Simulation summary

Q: What does PBEsol give for the band of the symmetric N-H stretch of weakly hydrogen-bonded NH2 bonded to Si (one mode per cell) at the reacting site after the step N-H* + N-Hf(NH2)3* → (N)2Hf(NH2)2* + NH3 (earlier: HfCl4 binds at N-H and loses Cl as HCl, then NH3 replaces the grafted group's Cl with NH2, releasing HCl (three times)) on (0001)-oriented β-Si$_3$N$_4$ with 6.0 NH$_2$ and 6.0 NH surface species per nm² (A$_{cell}$ = 1.5 nm²) (remark: not checked against measurements; the product may have lower forms)?
A: The IR intensity per cell from the dynamic dipole normal to the surface is 0.0 km/mol.

Q: What does rev-vdW-DF2 give for the band of the symmetric C-H stretch of CH3 bonded to C (2 modes per cell) at the reacting site after the step O-SiMe3* + AlMe2(OiPr) → O-AlMe(OiPr)* + SiMe4 (earlier: SiMe3(NMe2) binds at O-H and loses NMe2 as HNMe2) on hydroxylated α-cristobalite SiO$_2$(101) (single silanols, 4.9 OH/nm²) (A$_{cell}$ = 1.6 nm²) (remark: not checked against measurements; the product may have lower forms)?
A: The IR intensity per cell from the dynamic dipole normal to the surface is 6.8 km/mol.

Q: What does PBEsol give for the band of the scissor of CH2 bonded to C and S (one mode per cell) at the reacting site after the step EtSH → SEt* + H* (EtSH dissociates at a bond to H) on clean (110) surface of molybdenum (A$_{cell}$ = 1.1 nm²) (remark: not checked against measurements; the product may have lower forms)?
A: The IR intensity per cell from the dynamic dipole normal to the surface is 1.0 km/mol.

Q: What does rev-vdW-DF2 give for the band of the C-C stretch of CH3 bonded to C (mixed with the rock of CH3 bonded to C; symmetric N-C stretch of CH bonded to two C and N; the 2nd highest in wavenumber of 4 such; one mode per cell) at the reacting site after the step SiH3(NiPr2) → SiH3* + NiPr2* on clean (0001) surface of ruthenium (A$_{cell}$ = 1.0 nm²) (remark: not checked against measurements; the product may have lower forms)?
A: The IR intensity per cell from the dynamic dipole normal to the surface is 2.1 km/mol.

Q: What does r²SCAN+rVV10 give for the band of the rock of CH3 bonded to C (the lower in wavenumber of 2 such; 2 modes per cell) at the reacting site after the step Si-H* + Hf(MeCp)2Me(OMe) → Si-Hf(MeCp)2(OMe)* + CH4 on Si(100)-(2×1), with one H on each dimer atom (1.2 nm² cell) (remark: not checked against measurements; the product may have lower forms)?
A: The IR intensity per cell from the dynamic dipole normal to the surface is 0.5 km/mol.

Task: estimate the PBEsol result for the band of the Hf-O stretch of OH bonded to Hf and In (mixed with the In-O stretch of OH bonded to Hf and In; one mode per cell) at the reacting site after the step O-HfCl3* + H2O → O-HfCl2(OH)* + HCl (earlier: HfCl4 binds at O-H and loses Cl as HCl) on amorphous InGaZnO4 with 6.9 OH per nm² (1.2 nm² cell) (remark: not checked against measurements; one small patch, and a learned potential made the glass; other bonds also changed, which the equation doesn't show; the product may have lower forms; less sure, as it couples to atoms that were held; rough, from few k-points).
Answer: I$_{IR}$ per cell (in-plane, x + y) 120 km/mol

Q: What does rev-vdW-DF2 give for the band of the rock of CH2 bonded to two C (mixed with the rock of CH3 bonded to C; one mode per cell) at the reacting site after the step O-H* + Ru(EtCp)(dmpd) → O-Ru(EtCp)* + Hdmpd (dmpd = 2,4-dimethylpentadienyl) on hydroxylated monoclinic HfO2(-111), with 2.3 terminal OH and 2.3 bridging OH per nm² (1.3 nm² cell) (remark: not checked against measurements; the product may have lower forms)?
A: The IR intensity per cell from the dynamic dipole normal to the surface is 1.4 km/mol.